DFT results

- Rb3AgMg4Sb4 (rubidium silver magnesium antimonide) (I4mm, No. 107): PBEsol volume 32.1 Å³/atom
- wurtzite MgTe, under 2 GPa: HSE06 calculated band gap 3.55 eV; vs experimental value: MgTe (β, wurtzite, P63mc) at ambient pressure: band gap = 3.49 eV (direct)
- Ta2AlCo5 (C222), -1.2% uniaxial strain along [100]: MACE-MPA-0 (machine-learned potential) energy relative to the unstrained cell 1.347 meV/atom, uniaxial stress, positive in tension -2.851 GPa
- Zn3Cd2In2S8 (zinc cadmium indium sulfide) (F222, No. 22): BEEF-vdW volume 24.2 Å³/atom
- MoZn2Al intermetallic (P4/mmm, No. 123): HISS+SOC (remark: without LO-TO splitting) highest zone-center phonon frequency 340 cm-1
- BaSiN2 (I-42d, No. 122): r2SCAN (remark: without LO-TO splitting) highest zone-center phonon frequency 996 cm-1
- SnGe3C8 (P3m1, No. 156): r2SCAN lowest optical phonon at the zone centre (negative if imaginary) 72.97 cm⁻¹
- Nb2PtAu intermetallic (P4/mmm, No. 123), constrained to the Nb2PtNi lattice: PBEsol Drude plasma energy (mean over directions) 6.646 eV, Drude plasma energy (in the basal plane) 7.036 eV, Drude plasma energy (along c) 5.790 eV, resistivity times mean free path, ρλ (mean over directions) 7.758 10⁻¹⁶ Ω m², resistivity times mean free path, ρλ (in the basal plane) 6.914 10⁻¹⁶ Ω m², resistivity times mean free path, ρλ (along c) 10.27 10⁻¹⁶ Ω m²